Computed values

compound & system & theory & remark & result \\
\hline
hexagonal lanthanum oxide & Ag incorporated on the La sublattice, under the most favourable growth conditions for the dopant, Δμ_Ag = 0 eV and Δμ_La = -7.53 eV relative to the elemental phases & r2SCAN with HSE06 band edges & not checked against measurements & formation energy with Fermi level at valence band top (charge +2) -0.23 eV; formation energy with Fermi level at valence band top (charge +1) 1.47 eV; formation energy with Fermi level at valence band top (charge 0) 2.15 eV; formation energy with Fermi level at valence band top (charge -1) 4.07 eV; formation energy with Fermi level at valence band top (charge -2) 5.72 eV; formation energy with Fermi level at valence band top (charge -3) 10.74 eV \\
one adsorbed Cu atom on a (0001)-oriented Ti substrate compressed by 1.5% along both in-plane directions & - & DFT-PBEsol & the program warned about an electronic state & distance to the nearest Ti atom (at the easiest hop's saddle) 2.50 Å; height above the clean surface's outermost atom (at the easiest hop's saddle) 1.82 Å; magnitude of its Hirshfeld spin moment (at the easiest hop's saddle) 0.02 μB \\
amorphous In-Ga-Zn-O (In:Ga:Zn = 3:1:1) & O atom (bonded to 4 In and 1 Ga; to 3 In and 1 Ga without the defect; 2.93 Å from the defect) at interstitial H (charge -1; as H on metal; nearest metals In at 1.8 Å, Ga at 1.8 Å, In at 3.1 Å, Ga at 3.1 Å and In at 3.4 Å) & DFT-r2SCAN & not checked against measurements; a learned potential made the glass; usually not the lowest form at this charge; without the cell's charged background, about 0.2 eV higher per unit of positive charge; with the core hole its sign may differ & initial-state O 1s binding-energy shift (relative to its element's mean in the defect-free film) -0.08 eV; initial-state O 1s binding-energy shift (relative to the same atom without the defect) -0.07 eV \\
interstitial H in amorphous In-Ga-Zn oxide (In:Ga:Zn = 1:4:1) & 174-atom sample no. 6 & DFT-r2SCAN & a learned potential made the glass; not checked against measurements; the RPA puts such levels lower in energy & transition level below conduction band (+1/-1, between each charge's most stable site, counting only the hydride at -1) -0.58 eV; transition level below conduction band (+1/-1, between each charge's most stable site) -0.38 eV \\